First-principles data

Calculations on La12Co6Au in Im-3 with DFT (r2SCAN) yield a Co NQCC (absolute value) of 32.6 MHz and a maximum cobalt nuclear quadrupole resonance (NQR) frequency of 6.95 MHz.
Calculations on tetragonal Sc3Pd2Al in #123 with DFT (r2SCAN) yield an Al NQCC (absolute value) of 2.60 MHz and a maximum aluminum nuclear quadrupole resonance (NQR) frequency of 0.780 MHz.
With DFT (r2SCAN), we obtain for Nb4ZnInC2 in P-6m2 an In NQCC (absolute value) of 398 MHz, a maximum indium nuclear quadrupole resonance (NQR) frequency of 66.4 MHz, a Vzz(C) of 0.10 ×10²¹ V/m² and an asymmetry parameter η of the C EFG tensor of 0.00.
With r²SCAN+rVV10, we obtain for monoclinic MnVTe4 in #10 a V NQCC (absolute value) of 4.70 MHz and a maximum vanadium nuclear quadrupole resonance (NQR) frequency of 0.950 MHz.
With r²SCAN+rVV10, we obtain for tetragonal La2NiBi4 in #115 a Ni NQCC (absolute value) of 2.86 MHz and a maximum nickel nuclear quadrupole resonance (NQR) frequency of 1.43 MHz.
Calculations on orthorhombic Ba2Sr3Mg2 in #65 with DFT (r2SCAN) yield a Mg NQCC (absolute value) of 1.16 MHz and a maximum magnesium nuclear quadrupole resonance (NQR) frequency of 0.343 MHz.
Calculations on rhombohedral Hf2Ti2Nb3 in #166 with DFT (r2SCAN) yield a Ti NQCC (absolute value) of 0.482 MHz and a maximum titanium nuclear quadrupole resonance (NQR) frequency of 0.103 MHz.
Calculations on CrOSe in C2/m with DFT (r2SCAN) yield an O NQCC (absolute value) of 1.13 MHz, a maximum oxygen nuclear quadrupole resonance (NQR) frequency of 0.298 MHz, a Vzz(Se) of 47.0 ×10²¹ V/m² and an asymmetry parameter η of the Se EFG tensor of 0.15.
Calculations on orthorhombic BaZnSn4 in #63 with DFT (r2SCAN) yield a Zn NQCC (absolute value) of 5.22 MHz and a maximum zinc nuclear quadrupole resonance (NQR) frequency of 1.39 MHz.
With DFT (r2SCAN), we obtain for monoclinic BaSr2F7 in #12 a Sr NQCC (absolute value) of 23.3 MHz and a maximum strontium nuclear quadrupole resonance (NQR) frequency of 3.87 MHz.
With r²SCAN+rVV10, we obtain for TlYZnSe3 in Cmcm a Zn NQCC (absolute value) of 10.2 MHz and a maximum zinc nuclear quadrupole resonance (NQR) frequency of 3.03 MHz.
With DFT (r2SCAN), we obtain for hexagonal Mg3Au3Al2 in #193 an Al NQCC (absolute value) of 3.90 MHz and a maximum aluminum nuclear quadrupole resonance (NQR) frequency of 1.17 MHz.